crystal & system & functional & remark & core-level Zn 2p binding-energy shift (relative to its element's mean in the defect-free film, mean over 7 sites where that is Zn) [eV] & core-level Zn 2p binding-energy shift (relative to its element's mean in the defect-free film, lowest of 7 sites where that is Zn) [eV] & core-level Zn 2p binding-energy shift (relative to its element's mean in the defect-free film, highest of 7 sites where that is Zn) [eV] \\
\hline
amorphous InGaZnO$_4$ quenched at 3 K/ps & nearest metal to an H on metal at an O vacancy holding one H (charge -1; with two electrons trapped on metals) & r2SCAN ΔSCF & not checked against measurements; a learned potential made the glass; without the cell's charged background, about 0.2 eV higher per unit of positive charge; some sites may ionize in a larger cell; most sites are probably less stable than at charge +1 & 0.09 & -0.43 & 0.27 \\